Calculated properties

[DFT-PBEsol] NbCa6O8 (I4/mmm), neutral C_i, 30-atom supercell, elemental reference states: formation energy = 1.39 eV
[DFT (r2SCAN)] RhAsP(001) surface (P21), t_film = 13.7 Å: work function Φ = 5.06 eV
[hybrid DFT (HSE06)] La6SiGe2Se3 (C2/m), neutral V_La (next to 1 Ge, 3 Se and 2 Si), 36-atom supercell: computed HOMO-LUMO gap = 0.000 eV
[DFT-PBEsol] AlAg4Sc5(110) surface (P4/mmm), t_film = 4.8 Å: surface energy = 1.33 J/m2